At the DFT (r2SCAN) level, orthorhombic Ga<sub>2</sub>KF<sub>7</sub> (Cmmm) shows a calculated smallest direct gap of 5.090 eV.

According to r2SCANh, monoclinic Zn<sub>3</sub>PbHgS<sub>3</sub>Te<sub>2</sub> (Cm) has a calculated smallest direct gap of 1.824 eV.

At the DD-RSH-CAM level, zincblende CdTe (F-43m) (uniaxial [111] strain of +0.5%) shows a calculated smallest direct gap of 1.538 eV. In experiments on unstrained CdTe (F-43m), the band gap is 1.47 eV (300 K).

At the hybrid DFT (HSE06) level, Zn4SeTe3 (Amm2) shows a calculated smallest direct gap of 1.690 eV.

According to r2SCAN+SOC, orthorhombic InB<sub>4</sub>N<sub>5</sub> (Imm2) has a calculated smallest direct gap of 2.669 eV.

At the SCAN level, rhombohedral AlCdAsSe (R3m) ((0001) biaxial strain, ε<sub>∥</sub> = -3%, ε<sub>⊥</sub> = 0) shows a calculated smallest direct gap of 1.680 eV.

According to LDA (VWN), trigonal GaBaCsCl<sub>6</sub> (P312) has a calculated smallest direct gap of 3.344 eV.

According to evGW0@r2SCAN, tetragonal MgGeAs<sub>2</sub> (I-42d) (P = 2 GPa) has a calculated smallest direct gap of 1.788 eV.